According to PBE+D3(BJ), the (0001) facet of beta-trisilicon tetranitride (t_film = 5.9 Å) has a surface energy of 2.97 J m⁻². When Si3N4 (phase not stated) is measured, the mean surface energy is 1.8 J/m² (clean powder surface).